Crystal	Symmetry	Functional	Remark	Harmonic mean of the directional hole effective masses [mₑ]
Hf2SrBaO6	Pmm2	DFT (PBE)	doubtful	1.273